Computed values

Zr2NbPd in P4/mmm / MACE-MPA-0 (machine-learned potential) (remark: without LO-TO splitting) / maximum zone-center phonon frequency (no LO-TO splitting) 178 cm-1
Zr3Pt4P4 in I-42m / PET-OMAD-S (machine-learned potential) (remark: without LO-TO splitting) / maximum zone-center phonon frequency (no LO-TO splitting) 400 cm-1
K2ZnCl4 in I4/mmm / PET-OMat-S (machine-learned potential) (remark: without LO-TO splitting) / maximum zone-center phonon frequency (no LO-TO splitting) 211 cm-1
ScZrRhCu in F-43m, cubic, at 6 GPa / HSE06 (remark: without LO-TO splitting) / maximum zone-center phonon frequency (no LO-TO splitting) 248 cm-1